First-principles data

| Compound | Symmetry | experimental value | Theory | Shear modulus [GPa] | Young's modulus [GPa] |
|---|---|---|---|---|---|
| Al1 Si1 Te1 | R-3m | - | r²SCAN | 17 | 41 |
| Al2 Au2 Ce1 | P4/nmm | - | r²SCAN | 41 | 108 |
| Al6 Ca2 Zn3 | P-62m | - | r²SCAN | 45 | 110 |
| As1 Gd3 O7 | Pnma | - | r²SCAN | 77 | 195 |
| C1 Ta1 V2 | C2/m | - | r²SCAN | 85 | 226 |
| Au7 Ca3 Ge2 Sn2 | Imm2 | - | r²SCAN | 26 | 72 |
| rutile-type ZnF2 | - | shear modulus = 39.4 GPa | r²SCAN | 38 | 102 |
| O2 Pr2 Se1 | P-3m1 | - | r²SCAN | 55 | 141 |
| Al2 C1 O1 | Pna21 | - | r2SCAN+rVV10 | 92 | 233 |
| Se1 Si2 | Cmcm | - | r²SCAN | 21 | 50 |
| CoRu2S4 | R3m | - | r²SCAN | 55 | 141 |
| AgSbTe2 | P4/mmm | - | r2SCAN+rVV10 | 22 | 59 |